Formula; Space group; Theory; MLIP activation barrier Ea for H2O dissociation from the gas phase at MLIP-optimized geometries [eV]; Dissociation barrier of adsorbed H2O (MLIP, on MLIP-relaxed structures) [eV]
monoclinic Pt9Au(31-1) slab; C2/m; PET-MAD (on structures that it relaxed, not DFT); 0.49; 0.89
orthorhombic CoNi3B4(001) slab; Amm2; PET-MAD (on structures that it relaxed, not DFT); 0.69; 1.22